compound & space group & functional & remark & result & expt. \\
\hline
ordered AlSb0.5As0.5 & I-42d & r2SCAN+rVV10 & - & phononic thermal conductivity κ_ph parallel to the crystallographic a axis at 300 K from the BTE at the r2SCAN level 42.79 W/m·K; r2SCAN lattice thermal conductivity κ_L in the b direction at 300 K from the phonon Boltzmann equation 42.79 W/m·K; κ_L along c at 300 K (r2SCAN-BTE) 39.61 W/m·K; Λ_50 at 300 K (phonon BTE, r2SCAN) 412.2 nm; directionally averaged lattice thermal conductivity κ_l at 300 K for a monoisotopic composition (Peierls–Boltzmann equation, r2SCAN) 42.60 W/m·K; four-phonon scattering fraction for heat-carrying modes at 300 K from the Boltzmann transport equation with r2SCAN 14.7 % & - \\
ordered Mg0.5Hg0.5S & P-4m2 & r2SCAN+rVV10 & - & phononic thermal conductivity κ_ph parallel to the crystallographic a axis at 300 K from the BTE at the r2SCAN level 2.77 W/m·K; r2SCAN lattice thermal conductivity κ_L in the b direction at 300 K from the phonon Boltzmann equation 2.77 W/m·K; κ_L along c at 300 K (r2SCAN-BTE) 1.18 W/m·K; Λ_50 at 300 K (phonon BTE, r2SCAN) 8.2 nm; directionally averaged lattice thermal conductivity κ_l at 300 K for a monoisotopic composition (Peierls–Boltzmann equation, r2SCAN) 2.27 W/m·K; four-phonon scattering fraction for heat-carrying modes at 300 K from the Boltzmann transport equation with r2SCAN 33.1 % & - \\
2H-CuO2Y & P6_3/mmc & r2SCAN meta-GGA & - & phononic thermal conductivity κ_ph parallel to the crystallographic a axis at 300 K from the BTE at the r2SCAN level 19.79 W/m·K; r2SCAN lattice thermal conductivity κ_L in the b direction at 300 K from the phonon Boltzmann equation 19.79 W/m·K; κ_L along c at 300 K (r2SCAN-BTE) 27.86 W/m·K; Λ_50 at 300 K (phonon BTE, r2SCAN) 186.3 nm; directionally averaged lattice thermal conductivity κ_l at 300 K for a monoisotopic composition (Peierls–Boltzmann equation, r2SCAN) 22.86 W/m·K; four-phonon scattering fraction for heat-carrying modes at 300 K from the Boltzmann transport equation with r2SCAN 14.0 % & - \\
Ba2Sb2Zn & Ibam & r2SCAN meta-GGA & - & phononic thermal conductivity κ_ph parallel to the crystallographic a axis at 300 K from the BTE at the r2SCAN level 1.46 W/m·K; r2SCAN lattice thermal conductivity κ_L in the b direction at 300 K from the phonon Boltzmann equation 1.20 W/m·K; κ_L along c at 300 K (r2SCAN-BTE) 1.69 W/m·K; Λ_50 at 300 K (phonon BTE, r2SCAN) 22.1 nm; directionally averaged lattice thermal conductivity κ_l at 300 K for a monoisotopic composition (Peierls–Boltzmann equation, r2SCAN) 1.45 W/m·K; four-phonon scattering fraction for heat-carrying modes at 300 K from the Boltzmann transport equation with r2SCAN 6.3 % & - \\
Gd3InO6 & R-3 & r2SCAN meta-GGA & without scattering by spins & phononic thermal conductivity κ_ph parallel to the crystallographic a axis at 300 K from the BTE at the r2SCAN level 11.12 W/m·K; r2SCAN lattice thermal conductivity κ_L in the b direction at 300 K from the phonon Boltzmann equation 11.12 W/m·K; κ_L along c at 300 K (r2SCAN-BTE) 9.69 W/m·K; directionally averaged lattice thermal conductivity κ_l at 300 K for a monoisotopic composition (Peierls–Boltzmann equation, r2SCAN) 10.71 W/m·K; r2SCAN Boltzmann-transport lattice thermal conductivity κ_l along the best-conducting direction at 300 K 11.12 W/m·K & - \\
Rb2Te3 & Pnma & r2SCAN+rVV10 & - & phononic thermal conductivity κ_ph parallel to the crystallographic a axis at 300 K from the BTE at the r2SCAN level 0.51 W/m·K; r2SCAN lattice thermal conductivity κ_L in the b direction at 300 K from the phonon Boltzmann equation 0.51 W/m·K; κ_L along c at 300 K (r2SCAN-BTE) 0.39 W/m·K; Λ_50 at 300 K (phonon BTE, r2SCAN) 8.7 nm; directionally averaged lattice thermal conductivity κ_l at 300 K for a monoisotopic composition (Peierls–Boltzmann equation, r2SCAN) 0.47 W/m·K; four-phonon scattering fraction for heat-carrying modes at 300 K from the Boltzmann transport equation with r2SCAN 11.8 % & - \\
chalcopyrite MgSiAs2 & I-42d & r2SCAN meta-GGA & - & phononic thermal conductivity κ_ph parallel to the crystallographic a axis at 300 K from the BTE at the r2SCAN level 20.92 W/m·K; r2SCAN lattice thermal conductivity κ_L in the b direction at 300 K from the phonon Boltzmann equation 20.92 W/m·K; κ_L along c at 300 K (r2SCAN-BTE) 21.35 W/m·K; Λ_50 at 300 K (phonon BTE, r2SCAN) 232.0 nm; directionally averaged lattice thermal conductivity κ_l at 300 K for a monoisotopic composition (Peierls–Boltzmann equation, r2SCAN) 21.30 W/m·K; four-phonon scattering fraction for heat-carrying modes at 300 K from the Boltzmann transport equation with r2SCAN 10.8 % & - \\
Ag2SiTe4Zn & I-42m & r2SCAN+rVV10 & - & phononic thermal conductivity κ_ph parallel to the crystallographic a axis at 300 K from the BTE at the r2SCAN level 1.38 W/m·K; r2SCAN lattice thermal conductivity κ_L in the b direction at 300 K from the phonon Boltzmann equation 1.38 W/m·K; κ_L along c at 300 K (r2SCAN-BTE) 0.92 W/m·K; Λ_50 at 300 K (phonon BTE, r2SCAN) 14.0 nm; directionally averaged lattice thermal conductivity κ_l at 300 K for a monoisotopic composition (Peierls–Boltzmann equation, r2SCAN) 1.25 W/m·K; four-phonon scattering fraction for heat-carrying modes at 300 K from the Boltzmann transport equation with r2SCAN 22.3 % & - \\
S4SrY2 & Pnma & r2SCAN meta-GGA & - & phononic thermal conductivity κ_ph parallel to the crystallographic a axis at 300 K from the BTE at the r2SCAN level 1.44 W/m·K; r2SCAN lattice thermal conductivity κ_L in the b direction at 300 K from the phonon Boltzmann equation 3.98 W/m·K; κ_L along c at 300 K (r2SCAN-BTE) 2.06 W/m·K; Λ_50 at 300 K (phonon BTE, r2SCAN) 26.0 nm; directionally averaged lattice thermal conductivity κ_l at 300 K for a monoisotopic composition (Peierls–Boltzmann equation, r2SCAN) 2.51 W/m·K; four-phonon scattering fraction for heat-carrying modes at 300 K from the Boltzmann transport equation with r2SCAN 10.9 % & - \\
high-temperature clinoenstatite (magnesium metasilicate) & C2/c & r2SCAN meta-GGA & - & phononic thermal conductivity κ_ph parallel to the crystallographic a axis at 300 K from the BTE at the r2SCAN level 6.98 W/m·K; r2SCAN lattice thermal conductivity κ_L in the b direction at 300 K from the phonon Boltzmann equation 6.26 W/m·K; κ_L along c at 300 K (r2SCAN-BTE) 11.72 W/m·K; Λ_50 at 300 K (phonon BTE, r2SCAN) 37.4 nm; directionally averaged lattice thermal conductivity κ_l at 300 K for a monoisotopic composition (Peierls–Boltzmann equation, r2SCAN) 8.49 W/m·K; four-phonon scattering fraction for heat-carrying modes at 300 K from the Boltzmann transport equation with r2SCAN 6.4 % & MgSiO3 (enstatite, Pbca): thermal conductivity = 4.34 W/(m K) (293 K) \\
PbSSc2 & R3m & r2SCAN meta-GGA & without scattering by electrons; metallic, and in good metals electrons carry most of the heat; the lattice part leaves out scattering by electrons, so may be too high & phononic thermal conductivity κ_ph parallel to the crystallographic a axis at 300 K from the BTE at the r2SCAN level 4.49 W/m·K; r2SCAN lattice thermal conductivity κ_L in the b direction at 300 K from the phonon Boltzmann equation 4.49 W/m·K; κ_L along c at 300 K (r2SCAN-BTE) 3.30 W/m·K; directionally averaged lattice thermal conductivity κ_l at 300 K for a monoisotopic composition (Peierls–Boltzmann equation, r2SCAN) 4.11 W/m·K; r2SCAN Boltzmann-transport lattice thermal conductivity κ_l along the best-conducting direction at 300 K 4.49 W/m·K & - \\
Ga5S21Y9 & R3 & r2SCAN meta-GGA & - & phononic thermal conductivity κ_ph parallel to the crystallographic a axis at 300 K from the BTE at the r2SCAN level 0.59 W/m·K; r2SCAN lattice thermal conductivity κ_L in the b direction at 300 K from the phonon Boltzmann equation 0.59 W/m·K; κ_L along c at 300 K (r2SCAN-BTE) 0.59 W/m·K; Λ_50 at 300 K (phonon BTE, r2SCAN) 14.5 nm; directionally averaged lattice thermal conductivity κ_l at 300 K for a monoisotopic composition (Peierls–Boltzmann equation, r2SCAN) 0.59 W/m·K; four-phonon scattering fraction for heat-carrying modes at 300 K from the Boltzmann transport equation with r2SCAN 17.8 % & - \\
Cu2ZnIn2S5 & Cm & r2SCAN meta-GGA & - & phononic thermal conductivity κ_ph parallel to the crystallographic a axis at 300 K from the BTE at the r2SCAN level 7.79 W/m·K; r2SCAN lattice thermal conductivity κ_L in the b direction at 300 K from the phonon Boltzmann equation 8.81 W/m·K; κ_L along c at 300 K (r2SCAN-BTE) 7.58 W/m·K; Λ_50 at 300 K (phonon BTE, r2SCAN) 199.7 nm; directionally averaged lattice thermal conductivity κ_l at 300 K for a monoisotopic composition (Peierls–Boltzmann equation, r2SCAN) 8.12 W/m·K; four-phonon scattering fraction for heat-carrying modes at 300 K from the Boltzmann transport equation with r2SCAN 19.0 % & - \\
MgZnO2 & P3m1 & r2SCAN meta-GGA & - & phononic thermal conductivity κ_ph parallel to the crystallographic a axis at 300 K from the BTE at the r2SCAN level 51.36 W/m·K; r2SCAN lattice thermal conductivity κ_L in the b direction at 300 K from the phonon Boltzmann equation 51.36 W/m·K; κ_L along c at 300 K (r2SCAN-BTE) 36.11 W/m·K; Λ_50 at 300 K (phonon BTE, r2SCAN) 85.4 nm; directionally averaged lattice thermal conductivity κ_l at 300 K for a monoisotopic composition (Peierls–Boltzmann equation, r2SCAN) 50.42 W/m·K; four-phonon scattering fraction for heat-carrying modes at 300 K from the Boltzmann transport equation with r2SCAN 7.0 % & - \\
Li2Mg3O16Ti6 & P2_1 & r2SCAN meta-GGA & - & phononic thermal conductivity κ_ph parallel to the crystallographic a axis at 300 K from the BTE at the r2SCAN level 4.74 W/m·K; r2SCAN lattice thermal conductivity κ_L in the b direction at 300 K from the phonon Boltzmann equation 4.93 W/m·K; κ_L along c at 300 K (r2SCAN-BTE) 4.78 W/m·K; Λ_50 at 300 K (phonon BTE, r2SCAN) 77.3 nm; directionally averaged lattice thermal conductivity κ_l at 300 K for a monoisotopic composition (Peierls–Boltzmann equation, r2SCAN) 4.82 W/m·K; four-phonon scattering fraction for heat-carrying modes at 300 K from the Boltzmann transport equation with r2SCAN 4.3 % & - \\
InAlTe3 & Cc & r2SCAN meta-GGA & - & phononic thermal conductivity κ_ph parallel to the crystallographic a axis at 300 K from the BTE at the r2SCAN level 2.62 W/m·K; r2SCAN lattice thermal conductivity κ_L in the b direction at 300 K from the phonon Boltzmann equation 1.93 W/m·K; κ_L along c at 300 K (r2SCAN-BTE) 3.02 W/m·K; Λ_50 at 300 K (phonon BTE, r2SCAN) 75.0 nm; directionally averaged lattice thermal conductivity κ_l at 300 K for a monoisotopic composition (Peierls–Boltzmann equation, r2SCAN) 2.49 W/m·K; four-phonon scattering fraction for heat-carrying modes at 300 K from the Boltzmann transport equation with r2SCAN 11.0 % & - \\